Calculated properties

orthorhombic hafnium germanate (Cmmm, no. 65), Ge-site In, 1 in 4
functional: PET-OMat-S (machine-learned potential)
substitution energy E_sub: 1.52 eV

CSi3 (Pm), Al substituting for Si (site 9 of 9), 1 in 18
functional: r2SCAN meta-GGA
remark: doubtful: it includes the strain energy of another functional's geometry
substitution energy E_sub: -0.91 eV